Formula, Space group, Method, Result
orthorhombic SCl₂, "P2₁2₁2₁, #19", r²SCAN+rVV10, average net Bader charge per S atom 0.45 e; average net Bader charge per Cl atom -0.22 e
tetragonal Ti₃Rh₄Au, "P4/mmm, #123", r²SCAN, average net Bader charge per Ti atom 1.53 e; average net Bader charge per Rh atom -0.97 e; average net Bader charge per Au atom -0.70 e
AgCoO3, P-1, r²SCAN+U, average net Bader charge per Ag atom 1.14 e; average net Bader charge per Co atom 1.56 e; average net Bader charge per O atom -0.90 e
monoclinic Cs₂RbBi₂, "C2/c, #15", r²SCAN+rVV10, average net Bader charge per Cs atom 0.65 e; average net Bader charge per Rb atom 0.73 e; average net Bader charge per Bi atom -1.02 e